DFT results

Crystal  System  Method  Remark  O 1s binding energy shift in the initial-state approximation, relative to the O mean in the pristine film [eV]  Initial-state chemical shift of the O 1s XPS binding energy from the same atom's defect-free value [eV]
non-crystalline InGaZnO₄  O atom (bonded to 1 In and 3 Zn; 3.86 Å from the defect) at an O vacancy holding one H (charge -1; as H on metal; the missing O was bonded to 1 Ga and 2 Zn; nearest metals Ga at 1.7 Å, Zn at 1.9 Å, Zn at 2.1 Å, Ga at 3.2 Å and Ga at 3.6 Å)  r²SCAN  not checked against measurements; a learned potential made the glass; it may ionize in a larger cell; metals trap two of the electrons, and in HSE06 such forms are almost never as stable as charge +1; without the cell's charged background, about 0.2 eV higher per unit of positive charge; with the core hole its sign may differ  0.11  0.01